Calculations on dissociative electron ionisation of an isolated Mo(C6H6)(CO) molecule into Mo(C6H6)⁺, neutral CO and 2 outgoing electrons with PBE0-D3(BJ)//ωB97X-D3(BJ) (remark: not checked against measurements) yield a 0 K thermochemical limit for the reaction of 7.99 eV.
With LC-ωPBE-D3(BJ)/SMD//B3LYP-D4, we obtain for Si-Si scission by H2O(l) (Si model cluster: SiH2F-SiH3) (associative route in pure H₂O, 3 explicit waters in addition to the reactants) (remark: this method missed its lab check) a G(reactant complex) − G(separated reactants) at 25 °C of 16.7 kJ mol⁻¹, a Gibbs free energy of the first intermediate (adduct) relative to the separated reactants at 25 °C of 64.1 kJ mol⁻¹, a Gibbs free energy change at 25 °C from the separated reactants to the second intermediate, with the bond broken and a new group bonded to the central atom of 93.6 kJ mol⁻¹, a relative free energy of TS3 (3 H transfers, 25 °C, isolated reactants = 0) of 93.8 kJ mol⁻¹ and a Gibbs energy ΔG of the post-reactive complex relative to the reactants at infinite separation (25 °C) of -83.0 kJ mol⁻¹.
Calculations on single Li atom on suspended single-layer GaSe with one V_Se in the top face with r2SCAN+rVV10 (remark: not checked against measurements) yield a top-to-bottom penetration barrier (Eb) from the as-landed adsorbed state of 1.08 eV and a penetration barrier from below, relative to the landing site of 1.17 eV.
With optB88-vdW//r2SCAN+rVV10, we obtain for the reaction O-[C3H9Si]* + MoOF4 → O-MoOF3* + [C3H9Si]F at a full inhibitor layer of (dimethylamino)trimethylsilane (bound by SiMe3(NMe2) + H* → SiC3H9* + C2H7N; 2.8 per nm²), less one molecule per cell, on a-SiO2 with an OH site density of 4.1 sites/nm² (simulation cell cross-section 1.45 nm²) (remark: not checked against measurements; one patch of a glass that a learned potential made; the slab has a lower form) an apparent activation energy relative to the separated reactants of 0.80 eV, an activation energy Ea referenced to the adsorbed state of 1.62 eV, a reaction energy with the products still adsorbed, referenced to the separated reactants of -0.68 eV and a ΔE_rxn (separated reactants → separated products) of -0.26 eV.